Simulation summary

(100)-oriented AgAl<sub>2</sub>CuTe<sub>4</sub> surface [I-42m, tetragonal], 15.2-Å-thick slab
functional: DFT (r2SCAN)
ionization energy: 5.28 eV